Computed values

With BEEF-vdW, we obtain for neutral Zr on the Zn site in ZrMoZn4 (F-43m) (simulation box of 24 atoms) (remark: doubtful: the average over energy may be far from the value at the Fermi level itself, and can even change the other way) a density of states within about 0.4 eV of the Fermi energy of 0.632 states/eV per atom.
With HSE06, we obtain for a (11-20) slab of MgHg2Zn2Te5 (R3m) (4.5 Å thick film) a computed direct gap Eg,dir of 2.658 eV.
With HSE06, we obtain for PtAs (P6_3/mmc) a density of states within about 0.2 eV of the Fermi energy of 0.433 states/eV per atom and an average Fermi velocity of 7.417 10⁵ m/s.
Calculations on Nb3V2Ru3 (Amm2) with r2SCAN yield a mass density of 9.390 g cm⁻³, a ⟨dNN⟩ of 2.661 angstrom, a cell parameter a of 4.398 angstrom, a lattice parameter b of 8.818 angstrom, a lattice parameter c of 6.236 angstrom and a mean separation ⟨d⟩ between vanadium and its 8 closest neighbors of 2.689 angstrom.